Computed values

Within PET-OMat-S (machine-learned potential), Mn2CoNi (P4/mmm) is found to have an elastic constant C44 of 101.5 GPa, a Poisson's ratio (Hill average) of 0.309, a longitudinal speed of sound in a polycrystal of 5.829 km/s, a transverse speed of sound in a polycrystal of 3.066 km/s and an elastic Debye temperature of 445.2 K.
When InAs (F-43m) is measured, the Poisson's ratio is 0.3, the microindentation hardness is 380 kgf/mm², the longitudinal speed of sound is 4.2 km/s and the transverse speed of sound is 2.35 km/s. When InAs (sphalerite, F-43m) is measured, the Debye temperature is 249 K. Within DFT (LDA), wurtzite InAs (remark: doubtful) is found to have an elastic constant C44 of 22.01 GPa, a Poisson's ratio (Hill average) of 0.307, a Vickers hardness (empirical estimate) of 3.983 GPa, a longitudinal speed of sound in a polycrystal of 4.073 km/s, a transverse speed of sound in a polycrystal of 2.151 km/s and an elastic Debye temperature of 236.8 K.
GdCoAgB2 (I-4m2) was studied in PET-OMat-S (machine-learned potential), where its elastic constant C44 equals 75.67 GPa, its Poisson's ratio (Hill average) equals 0.303, its longitudinal speed of sound in a polycrystal equals 5.127 km/s, its transverse speed of sound in a polycrystal equals 2.723 km/s and its elastic Debye temperature equals 385.1 K.
Within DFT-PBE, half-Heusler MgCuSn is found to have an elastic constant C44 of 36.28 GPa, a Poisson's ratio (Hill average) of 0.269, a longitudinal speed of sound in a polycrystal of 4.420 km/s, a transverse speed of sound in a polycrystal of 2.486 km/s and an elastic Debye temperature of 301.8 K.